Calculated properties

We ran GGA-PBEsol on TiIrO4 (Cmmm) and found that its DOS within ~0.4 eV of EF is 0.364 states/eV per atom.
We ran GGA-PBE on rutile vanadium dioxide (P42/mnm) and found that its DOS within ~0.4 eV of EF is 0.545 states/eV per atom, its spin polarisation near the Fermi level is 85.42 % and its largest atomic spin magnetic moment is 1.051 μB.
When CuNi3 (Pm-3m) is calculated with PW91, the DOS within ~0.4 eV of EF is 1.287 states/eV per atom, the spin polarisation near the Fermi level is -44.14 % and the largest atomic spin magnetic moment is 0.456 μB.
We ran GGA-PBE on a neutral C vacancy in GeSi4C (P3m1) (24-atom cell) and found that its DOS within ~0.4 eV of EF is 0.154 states/eV per atom.
When scandium monotelluride (ScTe) (P63/mmc) is calculated with GGA-PBE, the DOS within ~0.4 eV of EF is 0.643 states/eV per atom.
When the Mg_{Ag} defect in AgAl6 (R-3) (1 out of 4) is calculated with GGA-PBEsol, the DOS within ~0.4 eV of EF is 0.379 states/eV per atom.
When FeCoNi (I4mm) is calculated with GGA-PBEsol, the DOS within ~0.4 eV of EF is 1.108 states/eV per atom, the spin polarisation near the Fermi level is -52.42 % and the largest atomic spin magnetic moment is 2.495 μB.
When iron(II) sulfide (FeS) (P4/nmm) is calculated with rev-vdW-DF2, the DOS within ~0.4 eV of EF is 0.598 states/eV per atom.